Calculated properties

formula; symmetry; system; functional; result
tetragonal Ba2Pd3SnSb4; P-4m2; -; r2SCAN+rVV10; E_f -0.8 eV per atom
rhombohedral Mg2Pd4SnSb; R-3m; -; r2SCAN; "average QTAIM charge of Mg 1.62 e; average QTAIM charge of Pd -0.90 e; average QTAIM charge of Sn 0.32 e; average QTAIM charge of Sb 0.02 e"
tetragonal Zr2Pd2CuAuIn2; P-4m2; -; r2SCAN; "interband ε_2 at 0.5 eV 28; interband ε_2 at 0.75 eV 27; interband ε_2 at 1 eV 27; interband ε_2 at 1.25 eV 25; interband ε_2 at 1.5 eV 21; interband ε_2 at 2 eV 11"
monoclinic C8H18N4O6; P21/c; -; r2SCAN+rVV10; conduction-band effective mass 5.10 m₀
SrCa2PbSe4; P2/m; -; r2SCAN+rVV10; "number of electrons in occupied 6s states per Pb atom 2.0; VBM-referenced center of mass of the occupied Pb 6s partial DOS -6.80 eV; number of electrons in occupied 6p states per Pb atom 1.6; number of electrons in occupied 4p states per Se atom 5.2; VBM-referenced center of mass of the occupied Se 4p partial DOS -1.68 eV"
tetragonal MgZnS2; I-42d; -; r2SCAN; energy separation between the two highest valence bands 0.00 eV
trigonal Ce2H2ICl3; P3m1; -; r2SCAN+rVV10; mean atomic volume 24 A^3/atom
monoclinic barium selenite; P21/c; -; r2SCAN; "average Bader volume per Ba atom 24.5 Å³; average Bader volume per Se atom 16.9 Å³; average Bader volume per O atom 16.8 Å³"
rhombohedral Hf2Co3Ni; R-3m; -; r2SCAN; "D(E_F) with spin-orbit interaction 0.69 per eV per atom; E_coh with spin-orbit coupling 5.40 eV per atom"
monoclinic CoC6O2N6H8; C2/m; -; r2SCAN+rVV10 shifted to the HSE06 gap; "refractive index at 589 nm in a direction 5° from the a axis 1.48; refractive index at 589 nm approximately along c* 1.58; RI at 589 nm (along b) 1.87"
orthorhombic La2Pt8Sn; Amm2; -; r2SCAN; E_f -0.9 eV per atom
monoclinic GeTeBr; C2/m; -; r2SCAN+rVV10; "Ge-site V_zz -5.57 ×10²¹ V/m²; (V_xx − V_yy)/V_zz at the Ge site 0.47; size of the Ge NMR quadrupolar coupling C_Q 26.4 MHz; highest Ge NQR frequency 4.32 MHz; Te-site V_zz 51.9 ×10²¹ V/m²; (V_xx − V_yy)/V_zz at the Te site 0.18"
Ca2AmNbO6; Pc; -; HSE06; calculated energy gap 3.2 eV
orthorhombic Mg2Ag7InSb2; Cmmm; Sb-121 Moessbauer spectrometry; r2SCAN; "δ_IS (Sb, rel. to InSb) -0.02 mm/s; e²qQ for Sb -7.88 mm/s; Sb-site V_zz 18.0 ×10²¹ V/m²; (V_xx − V_yy)/V_zz at the Sb site 0.31"
hexagonal Mg3RuRh2Ga3; P-62m; -; r2SCAN; "number of electrons in occupied 4p states per Ga atom 2.4; centroid of the occupied Ga 4p PDOS (E_F = 0) -3.37 eV"
Rb6I2BrCl3; C2/m; -; r2SCAN+rVV10; mean atomic volume 40 A^3/atom